Simulation summary

According to r2SCAN on HSE06 geometries, a complex of a silicon dopant on a hafnium site and a zirconium dopant on a hafnium site in monoclinic HfO2 (charge -1, spin 1/2, about C1 symmetry, nucleus: O with 1 Si at 1.67 Å and 2 Hf at 2.10 to 2.18 Å, 1.67 Å from the atom with the most spin) (remark: in a test radical the isotropic part was over 25% off the all-electron value) has a ¹⁷O A_iso of -50.2 MHz and an anisotropic part b of the ¹⁷O hyperfine interaction (A∥ = a_iso + 2b) of -8.96 MHz.